## Ca3Zn2Ge4 (C2/m)
WC results
remark: doubtful: it includes the strain energy of another functional's geometry
formation energy: -0.5 eV/atom